First-principles data

Ta–Te–O glass (26.8 at.% Ta, 2 at.% Te and 71.1 at.% O) by r2SCAN with HSE06's shift (remark: a learned potential made the glass) → calculated band gap energy by the Tauc method 4.50 eV, real part of the refractive index at 633 nm 2.098
amorphous As37In15Se48 by r2SCAN+rVV10 (remark: a learned potential made the glass) → mass density (ρ) 4.924 g/cm³, Young's modulus 23.8 GPa, average coordination number 3.00, avg. bond length 2.562 Å, formation energy relative to the pure elements -0.197 eV/atom
SiTeSe glass (atomic ratio Si:Te:Se = 15:27.2:57.8) by r2SCAN+D3 (remark: a learned potential made the glass) → energy of formation (E$_{form}$) -0.124 eV/atom
amorphous Ti46P24Ta15Zr15 by DFT (r2SCAN) (remark: a learned potential made the glass) → mass density (ρ) 6.885 g/cm³, average coordination number 11.9, avg. bond length 2.901 Å, formation energy relative to the pure elements -0.611 eV/atom
SbTeSe glass (atomic ratio Sb:Te:Se = 44:17:39) by r2SCAN with HSE06's shift (remark: a learned potential made the glass) → real part of the refractive index at 1550 nm 4.019
amorphous Sb24Si16Se34.2Te25.8 by r2SCAN+D3 (remark: a learned potential made the glass) → calculated bandgap without tail states 1.58 eV
Mg–Al–Si–Na–O glass (16.5 at.% Mg, 13.5 at.% Al, 8.7 at.% Si, 4.8 at.% Na and 56.5 at.% O) by r2SCAN with HSE06's shift (remark: a learned potential made the glass) → calculated band gap energy by the Tauc method 5.29 eV, real part of the refractive index at 633 nm 1.596
amorphous Al43Si40La17 oxide by a learned potential → mass density (ρ) 3.287 g/cm³, atomic density 72.59 atoms/nm³, mean cation coordination number 4.634
Si–Ca–O–N glass (28.3 at.% Si, 12.7 at.% Ca, 38.3 at.% O and 20.6 at.% N) by r2SCAN with HSE06's shift (remark: a learned potential made the glass) → calculated band gap energy by the Tauc method 5.57 eV, real part of the refractive index at 633 nm 1.751
Hf–Mg–Sr–O–N glass (21.6 at.% Hf, 15.2 at.% Mg, 3.2 at.% Sr, 56.3 at.% O and 3.6 at.% N) by DFT (r2SCAN) (remark: a learned potential made the glass) → low-frequency dielectric constant 17.4
GeTeSe glass (atomic ratio Ge:Te:Se = 49:33:18) by r2SCAN with HSE06's shift (remark: a learned potential made the glass) → real part of the refractive index at 1550 nm 4.436
Zr–Al–Hf–O–N glass (25.3 at.% Zr, 10.8 at.% Al, 4 at.% Hf, 29.9 at.% O and 29.9 at.% N) by DFT (r2SCAN) (remark: a learned potential made the glass) → low-frequency dielectric constant 25.0
Ta–Hf–Si–O glass (15.7 at.% Ta, 8.6 at.% Hf, 6.5 at.% Si and 69.3 at.% O) by r2SCAN+rVV10 (remark: a learned potential made the glass) → mass density (ρ) 6.970 g/cm³, Young's modulus 97.4 GPa, mean cation coordination number 5.43, avg. bond length 1.947 Å, formation energy relative to the pure elements -3.17 eV/atom
Al–Hf–Ti–O glass (17.4 at.% Al, 12 at.% Hf, 6.9 at.% Ti and 63.8 at.% O) by DFT (r2SCAN) (remark: a learned potential made the glass) → low-frequency dielectric constant 14.5
amorphous C58Si42 at 2.236 g/cm³ by DFT (r2SCAN) (remark: a learned potential made the glass) → low-frequency dielectric constant 11.5
amorphous Si18S82 by a learned potential → mass density (ρ) 1.749 g/cm³, atomic density 33.60 atoms/nm³, average coordination number 2.365
Mg–Si–Ta–O–N glass (22.9 at.% Mg, 16.7 at.% Si, 4.4 at.% Ta, 33.6 at.% O and 22.4 at.% N) by DFT (r2SCAN) (remark: a learned potential made the glass) → calculated energy gap including band tails 2.91 eV
amorphous Sn57Ga25In18 oxide by r2SCAN+rVV10 (remark: a learned potential made the glass) → mass density (ρ) 6.368 g/cm³, Young's modulus 121 GPa, mean cation coordination number 5.54, avg. bond length 2.049 Å, formation energy relative to the pure elements -1.81 eV/atom
In–Zn–Sn–Zr–O glass (12.6 at.% In, 12.3 at.% Zn, 9.5 at.% Sn, 5.1 at.% Zr and 60.5 at.% O) by r2SCAN with HSE06's shift (remark: a learned potential made the glass) → real part of the refractive index at 633 nm 2.098
GeS$_{3}$ glass by r2SCAN+D3 (remark: a learned potential made the glass) → energy of formation (E$_{form}$) -0.189 eV/atom
SiB:H glass (10 at.% Si, 63 at.% B and 27 at.% H, mass density 2.203 g cm⁻³) by r2SCAN+rVV10 (remark: a learned potential made the glass) → Young's modulus 211 GPa, average coordination number 5.86, avg. bond length 1.814 Å, formation energy relative to the pure elements 0.139 eV/atom, pressure 10 GPa
Ta–Al–Hf–O glass (16 at.% Ta, 12.1 at.% Al, 4.6 at.% Hf and 67.3 at.% O) by r2SCAN with HSE06's shift (remark: a learned potential made the glass) → calculated band gap energy by the Tauc method 4.75 eV, real part of the refractive index at 633 nm 1.989
Sn–In–Zn–O glass (14.6 at.% Sn, 12.6 at.% In, 12.3 at.% Zn and 60.5 at.% O) by r2SCAN+rVV10 (remark: a learned potential made the glass) → mass density (ρ) 6.501 g/cm³, Young's modulus 113 GPa, mean cation coordination number 5.39, avg. bond length 2.085 Å, formation energy relative to the pure elements -1.72 eV/atom
Si–Ge–P–O glass (26.4 at.% Si, 4.6 at.% Ge, 2 at.% P and 67 at.% O) by r2SCAN+rVV10 (remark: a learned potential made the glass) → mass density (ρ) 2.424 g/cm³, Young's modulus 59.9 GPa, mean cation coordination number 4.03, avg. bond length 1.635 Å, formation energy relative to the pure elements -2.73 eV/atom
GeSbSe glass (atomic ratio Ge:Sb:Se = 25:9:66) by r2SCAN with HSE06's shift (remark: a learned potential made the glass; this method failed a lab check: Tauc gap, between like materials) → calculated band gap energy by the Tauc method 1.79 eV
GeSe glass (atomic ratio Ge:Se = 39:61) by r2SCAN+rVV10 (remark: a learned potential made the glass) → mass density (ρ) 4.451 g/cm³, Young's modulus 21.0 GPa, average coordination number 2.74, avg. bond length 2.404 Å, formation energy relative to the pure elements -0.185 eV/atom
In–Ga–Zn–Sn–O glass (15.8 at.% In, 11.7 at.% Ga, 7.7 at.% Zn, 5.3 at.% Sn and 59.5 at.% O) by DFT (r2SCAN) (remark: a learned potential made the glass) → low-frequency dielectric constant 16.3
amorphous Hf57La43 oxynitride with 28% N by r2SCAN+rVV10 (remark: a learned potential made the glass) → mass density (ρ) 7.986 g/cm³, Young's modulus 109 GPa, mean cation coordination number 6.00, avg. bond length 2.289 Å, formation energy relative to the pure elements -3.13 eV/atom
amorphous Al76Zr19Ti5 oxide by DFT (r2SCAN) (remark: a learned potential made the glass) → low-frequency dielectric constant 12.3
La–Ta–O glass (17.1 at.% La, 16.4 at.% Ta and 66.6 at.% O) by r2SCAN with HSE06's shift (remark: a learned potential made the glass) → calculated band gap energy by the Tauc method 5.13 eV, real part of the refractive index at 633 nm 2.061
amorphous Si82B18 oxide by r2SCAN with HSE06's shift (remark: a learned potential made the glass) → calculated band gap energy by the Tauc method 8.46 eV, real part of the refractive index at 633 nm 1.467
amorphous Hf37Zr33Ta30 oxide by r2SCAN with HSE06's shift (remark: a learned potential made the glass) → calculated band gap energy by the Tauc method 4.97 eV, real part of the refractive index at 633 nm 2.111